With PBEsol, we obtain for cubic RuCoGaGe (space group No. 216) (remark: without LO-TO splitting) a top optical phonon of 218 cm-1.

Calculations on BaAg2S2 (space group I41/amd) with r2SCAN yield a calculated band gap of 2.4 eV.

Calculations on monoclinic Li2TeIBr5 (space group No. 8) (ε_[100] = -2%, uniaxial) with rVV10 yield a volume of 29 Å³/atom.

Calculations on triclinic PdPtTe2O6 (space group No. 2) with r2SCAN+rVV10 yield a volume of 15 Å³/atom.

Calculations on tetragonal Cd4SnS5 (space group No. 139) with PBEsol yield a lowest optical phonon at the zone centre (negative if imaginary) of 40.28 cm⁻¹.

Calculations on K2PtSe2 (space group Cmc21) (on the lattice of K2PtS2) with PBE0-1/3+SOC yield a calculated band gap of 3.6 eV.

Calculations on cubic Mg2Ta2O7 (space group No. 227) with r2SCAN yield a volume of 12 Å³/atom.

With PET-MAD-S 1.6 (machine-learned potential), we obtain for tetragonal InGaAl2Sb4 (space group No. 82) a lowest optical phonon at the zone centre (negative if imaginary) of 50.62 cm⁻¹, a mean lattice thermal conductivity at 300 K of 16.87 W/(m K), a lattice thermal conductivity across the c axis at 300 K of 17.53 W/(m K), a lattice thermal conductivity along the c axis at 300 K of 15.54 W/(m K) and a mean lattice thermal conductivity at 300 K with a single isotope of each element of 17.00 W/(m K).

With HSE06, we obtain for tetragonal HfMnPt2 (space group No. 139) a density of states within about 0.2 eV of the Fermi level of 0.305 states/eV per atom, a spin polarisation near the Fermi level of -12.56 % and a largest spin moment on one atom of 4.395 μB.

With HSE06+D3(BJ), we obtain for orthorhombic CrIrSe (space group No. 63) (in the unit cell of CrIrTe) a calculated band gap of 0.0 eV.

With r2SCAN+D3(BJ)-ATM, we obtain for CdHg5Se2Te4 (space group C2) a volume of 33 Å³/atom.

Calculations on tetragonal Sr2CaGaN3 (space group No. 123) (sheared by +1.8% between the [110] and [001] axes) with r2SCAN yield a mean distance to the nearest neighbour of 2.161 Å, a shortest distance from Sr to its first shell of neighbours of 2.395 Å and a longest distance from Sr to its first shell of neighbours of 2.688 Å.